Calculated properties

Within r2SCAN+rVV10, GaMe3 adsorbed on GaN(0001), with NH2 on three in four of the top Ga atoms and NH3 on the rest (intact molecule, surface coverage 0.95 nm^-2) (remark: the slab has an unscreened polarization field) is found to have a shortest Ga_ads–N_surf bond distance of 2.30 Å and a largest Ga-C bond length change, adsorbed minus free molecule of 0.025 Å.
Within r2SCAN+rVV10, GaMe3 adsorbed on β-Si3N4(0001) with 6.0 NH2 and 6.0 NH per nm² (intact molecule, surface coverage 0.67 nm^-2) is found to have a shortest Ga_ads–N_surf bond distance of 2.14 Å and a largest Ga-C bond length change, adsorbed minus free molecule of 0.030 Å.